Simulation summary

With HSE06@PBE, we obtain for a (110) film of NaLaO2 (about 8 Å thick) a CBM depth below vacuum of 1.44 eV.
Calculations on B substituting for C (next to 5 Ti and 1 Zr) in TiZrCN [P4mm] (1 in 8) with DFT (r2SCAN) yield a lattice parameter along the a axis of 3.186 angstrom, a c lattice constant of 8.998 angstrom, an average nearest-neighbor distance at the 6-coordinate dopant site of 2.241 angstrom and a relative change in volume per atom of 0.658 %.
Calculations on a (11-20)-oriented CaMg2Bi2 surface [P-3m1, trigonal] (film 7.1 angstroms in thickness) with DFT-PBEsol yield an average nearest-neighbor distance ⟨dNN⟩ of 2.945 angstrom, a film thickness (nucleus to nucleus) of 5.170 angstrom and a separation of the closest pair of atoms of 2.869 angstrom.
Calculations on neutral antisite Si on the C sublattice (site 1 of 3) in Si3C [P3m1, trigonal] (36-atom supercell, C-rich conditions) with PET-OMAD-S (machine-learned potential) yield a ΔEf of -0.55 eV.
Calculations on a film with its surfaces parallel to the (110) planes of WGeSi (thickness ~9 Å, Sn replacing the outermost Ge atoms) with DFT-PBEsol yield an electron work function of 4.49 eV.
Calculations on a neutral Si vacancy defect in ordered Mg2Si0.5Ge0.5 [R-3m, rhombohedral] (biaxially strained by +1.6% in the (0001) plane ({111} in cubic notation), cell of 24 atoms) with hybrid DFT (HSE06) yield a calculated HOMO-LUMO gap of 0.000 eV.
With DFT-PBEsol, we obtain for Mn [Fm-3m] a lattice parameter along the a axis of 3.460 angstrom.
With DFT-PBE, we obtain for GaAlPSb [R3m, rhombohedral] a calculated maximum gap around the Fermi energy of 0.296 eV and a calculated HOMO-LUMO gap of 0.296 eV.
Calculations on an atomically thin sheet of MoSeTe [R3m, rhombohedral] (1 layer thick) with DFT (r2SCAN) yield a directionally averaged hole effective mass (harmonic mean) of 0.757 m₀.
With DFT-PBEsol, we obtain for a neutral Ge-on-Si antisite (site 1 of 2) in GeSi2N4 [Cc] (28-atom cell, from the pure elements) (remark: doubtful: it includes the strain energy of another functional's geometry) a ΔEf of 2.44 eV.
With LAK, we obtain for a neutral Zn interstitial in MgCd2Zn3O6 [P3m1, trigonal] (36-atom supercell, elemental reference states) (remark: doubtful: it includes the strain energy of another functional's geometry) a ΔEf of 2.12 eV.
With DFT-PBEsol, we obtain for a (100)-oriented ordered NaCl0.6I0.4 surface [C2/m, monoclinic] (film 18.4 angstroms in thickness) an ionization potential (IP) of 6.58 eV.
Calculations on HfTiO4 [P21/m] with DFT-PBE yield a V/N of 11.9 Å³ per atom.
With DFT-PBE, we obtain for ordered AlSb0.75As0.25 [P-43m, cubic] an enthalpy of formation of -0.23 eV atom⁻¹.
Calculations on GeSn3PO7 [Pmm2] (middle pair) with SCAN (remark: doubtful: it includes the strain energy of another functional's geometry) yield an E(pair) − E(isolated defects) of -1.153 eV.
With r2SCAN+rVV10, we obtain for SrIrO3 [Cmcm, orthorhombic] (remark: doubtful) a density of states N(E) averaged over approximately EF ± 0.4 eV of 0.488 states/eV per atom.
With DFT-PBE, we obtain for ordered In0.8Al0.2Sb [I-4, tetragonal] a V/N of 35.1 Å³ per atom.
Calculations on a (11-20)-oriented MoRu surface [P-6m2, hexagonal] (film 6.9 angstroms in thickness) with DFT-PBEsol yield an electron work function of 4.22 eV.
With DFT (r2SCAN), we obtain for a Ge-for-Al substitution in MgAl [R-3m, rhombohedral] (substituted fraction x = 1/16) (remark: doubtful: it includes the strain energy of another functional's geometry) an energy of substitution of -0.07 eV.
Calculations on a neutral Li interstitial in Li2CuO2 [Immm] (25-atom cell) with r2SCAN+D4 yield a net spin magnetisation per cell of 4 μB and a maximum local spin moment of 0.518 μB.
With HSE06@PBE, we obtain for a sheet of Al2InGaSe4 (remark: doubtful) a CBM depth below vacuum of 3.56 eV.
Calculations on the (10-10) surface of HfSi [P63/mmc] (12.8 Å film) with DFT-PBEsol yield an average nearest-neighbor distance ⟨dNN⟩ of 2.664 angstrom, a film thickness (nucleus to nucleus) of 11.49 angstrom and a separation of the closest pair of atoms of 2.643 angstrom.
Calculations on a film with its surfaces parallel to the (0001) planes of Ce2O3 (thickness ~12 Å, S replacing the outermost O atoms) with DFT-PBEsol yield an electron work function of 5.46 eV.
Calculations on the (001) surface of Pt2Mo-type VNi2 [Immm] (11.3 Å film) with DFT (r2SCAN) (remark: doubtful: it includes the strain energy of another functional's geometry) yield a surface energy σ of 2.99 J/m^2.
Calculations on FeCoMnNi [P4mm, tetragonal] with DFT-PBEsol yield a magnetic moment per atom of 2.16 μ_B/atom. Experimentally, FeCoMnNi (fcc, Fm-3m) has a saturation moment per atom of 0.19 μB (as-cast, not at 0 K).
With DFT (r2SCAN), we obtain for the (101) surface of rutile GeO2 [P42/mnm] (9.7 Å film) a CBM depth below vacuum of 5.52 eV.
With DFT (r2SCAN), we obtain for a (100)-oriented monoclinic InGaO3 surface (film 19.1 angstroms in thickness) a calculated Eg^dir of 2.472 eV. When bulk InGaO3 (β-Ga2O3 type, C2/m) is measured, the band gap is 3.3 eV (approximate).
With DFT-PBE, we obtain for a neutral Mo vacancy defect in a sheet of ordered W0.5Mo0.5Se2 (36-atom supercell, elemental reference states) (remark: doubtful: it includes the strain energy of another functional's geometry) a ΔEf of 5.73 eV.
With DFT (LDA), we obtain for a neutral Se vacancy defect (next to 3 Hg and 1 Mg) in ordered Mg0.5Hg0.5Se [P3m1, trigonal] (36 atoms per supercell) a mean radial shift ⟨Δr⟩ of the defect's first neighbours (negative if inward) of -0.192 angstrom and a displacement d_max of the most displaced host atom of 1.310 angstrom.
Calculations on a (100)-oriented MnSnGe surface [P4/nmm, tetragonal] (film 10.8 angstroms in thickness) with DFT-PBE (remark: not the ground state) yield a surface energy σ of 0.64 J/m^2.
With DFT (r2SCAN), we obtain for BaCaRu2O6 [Fm-3m, cubic] a magnetic moment per atom of 0.42 μ_B/atom.
Calculations on HfZr2Ti3H6 [Pm, monoclinic] with DFT (r2SCAN) yield a density of states N(E) averaged over approximately EF ± 0.4 eV of 0.519 states/eV per atom.